DFT results

HfPd5 [Cmmm] / GGA-PBEsol / formation enthalpy: -0.64 eV atom⁻¹
Sr2AgSb [R-3m] / PBEsol+D3(BJ) / formation enthalpy: -0.72 eV atom⁻¹
ScSi [Pnma] / r²SCAN / formation enthalpy: -0.88 eV atom⁻¹
KMg4P3 [P4/mmm] / GGA-PBEsol / formation enthalpy: -0.62 eV atom⁻¹
K2InScS4 [P-3m1] / vdW-DF-cx / formation enthalpy: -1.65 eV atom⁻¹
CsK2In2I5 [C2/m] / N12 / formation enthalpy: -1.00 eV atom⁻¹
Co5AlIn2 [I4/mmm] / r²SCAN / formation enthalpy: 0.05 eV atom⁻¹
Y2ZnNi3 [R-3m] / r²SCAN / formation enthalpy: -0.35 eV atom⁻¹
Na2ThAs2 [P-3m1] / PET-OMat-S (machine-learned potential) / formation enthalpy: -0.84 eV atom⁻¹
TaRuAl [P-62m] / r²SCAN / formation enthalpy: -0.50 eV atom⁻¹
Pb2BiInS5 [Cmc2_1] / GAM (remark: doubtful: it relaxed to a cell whose proportions differ from the given one's by over 8%) / formation enthalpy: -0.39 eV atom⁻¹
GaAl5N3As3 [P3m1] / LAK (remark: doubtful: it includes the strain energy of another functional's geometry) / formation enthalpy: -0.56 eV atom⁻¹